Simulation summary

DD-PBE0 on HSE06 geometries run on zinc-blende GaP (F-43m), Cd on Ga's site next to Cd on Ga's site, charge -1, spin 1/2, about C2v symmetry, nucleus: Ga with 4 P at 2.33 to 2.37 Å, 4.48 Å from the atom with the most spin, mean of 4 alike (remark: the isotropic part lacks core polarization) finished: ⁶⁹Ga isotropic hyperfine coupling = -17.6 MHz, dipolar hyperfine coupling T(⁶⁹Ga) (A∥ = A_iso + 2T) = -0.52 MHz
r²SCAN run on a-In-Zn-O (cation ratio In:Zn = 1:2), Zn atom (bonded to 4 O; 3.88 Å from the defect) at an O vacancy (charge 0; the missing O was bonded to 2 In and 2 Zn; nearest metals Zn at 2.1 Å, Zn at 2.2 Å, In at 2.3 Å, In at 2.6 Å and Zn at 3.3 Å) (remark: such values missed their lab check; a learned potential made the glass; the sign means little, as η is near 1) finished: ⁶⁷Zn quadrupolar coupling constant C_Q = -8.4 MHz, electric-field-gradient (EFG) asymmetry η = 0.91
r²SCAN+rVV10//rev-vdW-DF2 run on CHCHCCHC(ads) → CHCHCCH(ads) + C(ads) on Al-terminated NiAl(100) (remark: the same calculation in rev-vdW-DF2 missed its lab check) finished: forward barrier E_a,fwd, referenced to the adsorbed reactant = 1.23 eV
harmonic transition-state theory on RPBE//rev-vdW-DF2 run on the reaction Hf(HI)NI2* → HfNI2* + HI* on Hf/N-terminated HfN(100) (remark: freeing the products takes more than this barrier; a reactant or product has no intact minimum) finished: base-10 logarithm of the forward reaction rate constant in s⁻¹ at 200 °C = 11.0, base-10 logarithm of the forward reaction rate constant in s⁻¹ at 300 °C = 11.3, base-10 logarithm of the forward reaction rate constant in s⁻¹ at 400 °C = 11.5
GGA-PBEsol run on 4-atom Ti cluster on the Rh(111) surface, lowest heaped or upright form finished: d_min(Ti-Ti) in the cluster = 2.70 Å, shortest distance to a surface Rh atom = 2.34 Å, cluster net charge from Bader analysis = 2.69 e, Σm_Hirshfeld over the cluster atoms (spin only) = 3.5 μB, cluster–support adhesion energy, E_adh (gas-phase cluster fixed in the adsorbed geometry as reference, positive for binding) = 14.33 eV
rev-vdW-DF2 run on SiH4 adsorbed on Ir(211) with an F precoverage of 14.6 nm⁻², 1.09 nm² cell (remark: the layer rearranges into a lower form than its reference; it may split as it lands) finished: minimum adsorbate–surface Si–Ir distance = 2.73 Å, minimum adsorbate–surface H–Ir distance = 1.65 Å, maximum Si-H bond length within the adsorbate = 1.72 Å
r²SCAN run on amorphous In-Ga oxide (In:Ga = 2:1), In atom (bonded to 5 O at 2.00 to 2.18 Å) (the lower in coupling of 2 such), defect-free, quenched sample 8 (remark: such values missed their lab check, which had only other elements; a learned potential made the glass) finished: nuclear quadrupole interaction constant C_Q(¹¹⁵In) = 140 MHz, electric-field-gradient (EFG) asymmetry η = 0.62
PBE0-D3(BJ)/SMD//B3LYP-D4 run on aqueous Ti(OH)2F-OTi(OH)3 + HF + H3O⁺ reaction (Ti–O cleavage, TiO2 cluster model), 3 further explicit waters, etchant at 1 mol/L, its parts already together, a path on which the metal first binds the new group (remark: this method missed its lab check; includes the metal's uptake of water; the metal may hold too few waters; forms with a further bridge, which can be much lower, were left out) finished: Gibbs free energy of the reactant complex relative to the separated reactants at 25 °C = -24.0 kJ/mol, relative Gibbs energy of TS1 (Ti-F bond forming and H transfer, 25 °C, separated reactants taken as zero) = 0.8 kJ/mol, relative Gibbs energy ΔG of the intermediate (bond uncleaved, incoming non-water group bound to the metal, 25 °C, separated reactants as zero) = -62.8 kJ/mol, ΔG(isolated reactants → transition state 2) for cleavage of the Ti–O bond at 25 °C = -6.5 kJ/mol, ΔG of the product complex vs. separated reactants (25 °C) = -23.9 kJ/mol